{"formula": "AuPt4Y4Sr (010)", "sg": "Cmcm, #63", "xc": "r2SCAN+rVV10", "work function [eV]": 2.86}
{"formula": "Ru2LuGe2 (001)", "sg": "I4/mmm, #139", "xc": "r2SCAN+rVV10", "work function [eV]": 2.95}
{"formula": "TlZrTe2", "sg": "P3m1", "xc": "DFT-r2SCAN", "density [g/cm³]": 6.85, "energy above competing phases [meV/atom]": 77, "cohesive energy [eV/atom]": 3.83, "states at Fermi level [per eV per atom]": 0.68}
{"formula": "MoBiTlO6", "sg": "Fmm2, #42", "xc": "r2SCAN+U", "calculated least direct gap [eV]": 2.18}